Computed values

1. Pd4Hg3 [Immm]: PBEsol volume 16.6 Å³ per atom
2. BaFeSi3 [I4mm], (100) face, 6.4 Å film: PBEsol electron work function 3.33 eV
3. Ti3RuPd4 [P4/mmm], (110) face, 6.7 Å film: r²SCAN average nearest-neighbour interatomic distance 2.584 Å, film thickness (nucleus to nucleus) 4.470 Å, shortest interatomic distance d_min 2.514 Å
4. Mn [R-3m]: PBEsol lattice parameter a 2.454 Å, c 17.82 Å, ρ 8.834 g/cm3, average nearest-neighbour interatomic distance 2.433 Å, shortest interatomic distance d_min 2.432 Å [experiment: Mn (α, I-43m): density 7.43 g/cm³ (298 K)]